{"formula": "BaSi6", "sg": "Cmcm", "case": "Ga substituting for Si (site 2 of 3), 1 in 36", "xc": "r2SCAN meta-GGA", "substitution energy [eV]": -0.58}